PBEsol gives the band of the umbrella of CH3 bonded to Pt (the lower in wavenumber of 2 such; 2 modes per cell) at the reacting site after the step Pt(MeCp)Me3 → C9H15Pt* + H* (Pt(MeCp)Me3 dissociates at a C-H bond of the ring's methyl) on Ru(0001) with no preadsorbed species (1.0 nm² cell) (remark: such values missed their lab check in r2SCAN+rVV10; the product may have lower forms) an intensity-weighted mean harmonic frequency of 1186 1/cm.

RPBE on r²SCAN geometries gives Nb on Zr's site in amorphous Cu50Zr50 (mean over sites) (remark: the same calculation in r2SCAN missed its lab check; a learned potential made the glass; only 1 site gave a value; sites were chosen for an easy hop of the host's atom) an activation energy of the vacancy hop relative to that of Zr itself (difference in barriers minus vacancy binding) of 0.54 eV.

r2SCAN gives Sn_Ga–N_i in wurtzite GaN (P6_3mc) (in its lowest form at each charge) (remark: not checked against measurements) a relaxation volume ΔV_rel of the 0 charge state of 16.4 Å³, a slope of the defect formation energy versus biaxial strain in the (001) plane (tensile positive) for charge state 0 of -403 meV/%, a strain derivative of the defect formation energy for uniaxial stress along [100] (tensile strain positive), charge state 0, minimum over defect orientations of -139 meV/% and a strain derivative of the defect formation energy for uniaxial stress along [100] (tensile strain positive), charge state 0, maximum over defect orientations of -129 meV/%.

DD-PBE0 on r²SCAN geometries gives an Zn atom dissolved interstitially in amorphous La2Si2O7 (mean over cells' lowest sites) (remark: not checked against measurements; a learned potential made the glass) a (2+/0) charge transition level above the VBM of 5.08 eV.

r²SCAN+rVV10 gives the band of the antisymmetric deformation of CH3 bonded to Ir (mixed with the antisymmetric deformation of CH3 bonded to Pt; 2 modes per cell) at the reacting site after the step Pt(MeCp)Me3 → Pt(MeCp)Me2* + Me* on Ir(111) with no preadsorbed species (1.0 nm² cell) (remark: such values missed their lab check in r2SCAN+rVV10; other bonds also changed, which the equation doesn't show; the product may have lower forms) an intensity-weighted mean harmonic frequency of 1418 1/cm and a harmonic wavenumber ν̃ of the deuterated analogue (D instead of H) of 1033 1/cm.

PBEsol on HSE06 geometries gives Ni_Zr in monoclinic ZrO2 (P2_1/c) (charge 0, spin 1, about C1 symmetry, nucleus: Ni with 6 O at 1.86 to 2.18 Å, part of the defect and with the most spin) (remark: not checked against measurements; a lower, rearranged state exists; not a gapped ground state in this method) a nuclear quadrupole coupling constant e²qQ/h of ⁶¹Ni of -22.1 MHz.

HSE06 ΔSCF on r²SCAN+rVV10 geometries predicts that a C atom (bonded to 3 H and Pt; one of 3 alike) of intact adsorbed Pt(MeCp)Me3 on clean Ge(100)-p(2×2) surface with asymmetric dimers (coverage 0.78 per nm²) (remark: not checked against measurements; partly dissociated, with a bond stretched by over 18%; at best metastable, as a reacted form is lower) has a core-level C 1s binding-energy shift (relative to C bonded to 3 H and Pt in gaseous Pt(MeCp)Me3) of -1.21 eV.

rev-vdW-DF2 predicts that the band of the symmetric Mo-C stretch of CH bonded to two C and Mo (one mode per cell) at the reacting site after the step aniline → NHPh* + H* (aniline dissociates at a bond to H) on Mo(110) with no preadsorbed species (1.1 nm² cell) (remark: the product may have lower forms) has an average length of the stretching bonds of 2.345 angstrom.